Computed values

PBEsol run on SrAuZn2Sn [Imm2] finished: aggregate compressional wave velocity VP = 3.491 km s⁻¹, isotropic aggregate VS = 1.782 km s⁻¹, elastic Debye temperature θD = 212.8 K
r²SCAN run on HgNi [Pm-3m], (001) in-plane biaxial strain of -1.5% finished: N(E) within ~0.2 eV of EF = 0.591 states/eV per atom, mean magnitude of the group velocity on the Fermi surface = 5.602 10⁵ m/s, strain energy = 0.757 meV atom⁻¹, mean in-plane stress (negative in compression) = -0.464 GPa
MACE-MPA-0 (machine-learned potential) run on In3Al3Sb2As4 [P3m1] (remark: without LO-TO splitting) finished: ω_max(Γ) = 337 cm^-1
PBEsol run on ordered Mg0.25Hg0.75O [Cmmm] finished: E_form = -0.79 eV per atom
r²SCAN run on CdCuOS [P4/nmm], -0.75% biaxial strain in the (100) plane finished: atomic volume = 16.1 Å³/atom
AM05 run on Cd4ZnSeTe4 [R3m] finished: directionally averaged hole effective mass (harmonic mean) = 0.161 m₀
r²SCAN run on Ag5Y [P4/mmm] finished: bulk resistivity × MFP, c direction = 10.32 10⁻¹⁶ Ω m²
r²SCAN run on B5P2AsBiSb [P1] finished: ρ = 5.888 g cm⁻³, mean nearest-neighbour distance = 2.044 angstrom, length of lattice vector a = 4.907 angstrom, b-axis length = 5.995 angstrom, lattice parameter c = 6.005 angstrom, mean interatomic distance between antimony and its 4 nearest neighbouring atoms = 2.251 angstrom
PBEsol run on Ag2CdSiS2Se2 [Fmm2] finished: lowest zone-center optical phonon frequency (negative if imaginary) = 29.90 cm^-1
rev-vdW-DF2 run on ordered Rb0.25K0.5Na0.25I [P2/m] finished: atomic volume = 42.8 Å³/atom
LDA run on CuNi2InSb [P3m1] finished: atomic volume = 15.1 Å³/atom
GFN1-xTB (tight binding) run on ordered Ga0.75Al0.25P0.75As0.25 [Amm2] finished: atomic volume = 22.4 Å³/atom